Simulation summary

mBEEF predicts that a neutral missing nitrogen atom in Zr$_{4}$GaSnN$_{2}$ [P$\bar{6}$m2, hexagonal] (supercell of 32 atoms) has a density of states within about 0.4 eV of the Fermi level of 0.483 states/eV per atom.

BEEF-vdW predicts that a (10$\bar{1}$1) thin film of V$_{7}$Co$_{6}$ (approximately 8 Å thick, with Rh on the outermost Co sites) (remark: doubtful: the cells may differ in a second way, such as a distortion that only some of them made, so their differences needn't come from the stated change) has a density of states within about 0.2 eV of the Fermi level of 1.333 states/eV per atom, a spin polarisation near the Fermi level of -6.20 % and a largest spin moment on one atom of 1.304 μB.

PBEsol predicts that Ti$_{2}$CdAu [P2$_{1}$/m, monoclinic] has an energy of formation of -0.3 eV per atom.

GAM predicts that a neutral palladium-on-germanium antisite defect in La$_{3}$PdSn$_{3}$Ge$_{2}$ [P31m, trigonal] (supercell of 27 atoms) has a density of states within about 0.4 eV of the Fermi level of 0.672 states/eV per atom.

PBEsol+DMFT predicts that Tl2MnBrCl5 [I4mm] has a largest lasting moment of a d shell in the paramagnet of 3.186 μB and a largest instantaneous moment of a d shell of 3.399 μB.

TASK gives MgBeGe$_{2}$P$_{4}$ [C2, monoclinic] a median energy of the optical transitions of 5.464 eV.

rMS-RPBEl gives a neutral Sc vacancy (next to 2 Ir) in Sc2IrPtIn4 [Amm2] (24-atom cell, from the pure elements) (remark: doubtful: it includes the strain energy of another functional's geometry) a defect formation energy of 2.9 eV.

SevenNet-0 (machine-learned potential) predicts that P substituting for C (site 1 of 2) in GeSiC [Cm] (1 in 12) (remark: doubtful: it relaxed to a cell whose proportions differ from the given one's by over 8%) has a substitution energy of -0.7 eV.

r2SCAN gives substitutional bismuth on the tellurium site (site 3 of 6) in MgHg$_{2}$Te$_{3}$ [P3m1, trigonal] (1 out of 18) a lattice constant a of 4.627 Å, a lattice constant c of 22.66 Å, a mean distance from the doped site to its 4 nearest neighbours of 2.836 Å and a change in volume per atom of 0.349 %.

r2SCAN+rVV10 predicts that Sn$_{2}$SeS [Pm, monoclinic] has a calculated band gap of 0.4 eV.

HSEsol gives the (11$\bar{2}$0) facet of CsSrBr$_{3}$ [R3c, rhombohedral] (12.5 Å thick film) a calculated band gap of 5.2 eV.

PET-MAD-S 1.6 (machine-learned potential) predicts that a neutral Ge-on-Pd antisite in Pt2PdGe [Fmmm] (32-atom cell, from the pure elements) has a defect formation energy of 1.2 eV.

HISS+SOC gives the (100) facet of LaAu$_{2}$GaSn [P4/nmm, tetragonal] (9.1 Å thick film) a work function of 4.2 eV.

LDA predicts that the (101) facet of Mg$_{5}$Y [P4/mmm, tetragonal] (13.3 Å thick film) has a work function of 3.7 eV.

r2SCAN+rVV10 predicts that a neutral missing fluorine atom (7-fold site) in Pb$_{7}$F$_{12}$Cl$_{2}$ [P$\bar{6}$, hexagonal] (relative to the pure elements, supercell of 42 atoms) has a defect formation energy of 5.3 eV.

BEEF-vdW predicts that the (001) surface of Rb2CdCl2Br2 [I4/mmm] (8.4 Å film) has an electron affinity of 3.2 eV.

r2SCAN gives Rh substituting for Cu (site 1 of 2) in Cu3AsSe4 [I-42m] (1 in 12) a density of states within about 0.4 eV of the Fermi level of 0.380 states/eV per atom.

M11 gives substitutional copper on the cadmium site (site 1 of 3) in Cd$_{5}$S$_{3}$Se$_{2}$ [C2, monoclinic] (1 out of 15) (remark: doubtful) a calculated widest gap near the Fermi level of 5.734 eV.

LDA gives Bi substituting for Sn in Cd2HfSnO6 [R3] (1 in 4) (remark: doubtful: it includes the strain energy of another functional's geometry) a substitution energy of 2.9 eV.

PBEsol gives SrPd$_{2}$In [P6$_{3}$/mmc, hexagonal] a density of states within about 0.4 eV of the Fermi level of 0.458 states/eV per atom.

r2SCAN predicts that substitutional cadmium on the magnesium site in MgRh$_{4}$Zn$_{2}$In [P4/mmm, tetragonal] (1 out of 4) (remark: doubtful) has a substitution energy of 0.9 eV.

r2SCAN+SOC gives the (001) surface of Au3Cu2 [C2/m] (4.5 Å film) (remark: doubtful: it includes the strain energy of another functional's geometry) a surface energy of 1.3 J/m². In the lab, Cu0.4Au0.6 (alloy) shows a mean surface energy of 0.91 J/m² (1123 K).

r2SCAN+rVV10 predicts that a neutral missing selenium atom in SnSSe [P6$_{3}$mc, hexagonal] (relative to the pure elements, supercell of 24 atoms) (remark: doubtful: it includes the strain energy of another functional's geometry) has a defect formation energy of 1.7 eV.

r2SCAN+D3(BJ) gives Se substituting for Ga in wurtzite GaP [P63mc] (1 in 24) a net spin moment of the cell of 1 μB and a largest spin moment on one atom of 0.199 μB.